Computed values

We ran DD-RSH-CAM on As$_{\mathrm{i}}$ in K$_4$ZnAs$_2$ in #166 (remark: further charges may be stable) and found that its (+1/0) thermodynamic transition level above the valence band edge is 0.74 eV, its (+1/0) thermodynamic transition level below the conduction band edge is 1.33 eV, its (0/-1) thermodynamic transition level above the valence band edge is 1.83 eV and its (0/-1) thermodynamic transition level below the conduction band edge is 0.24 eV.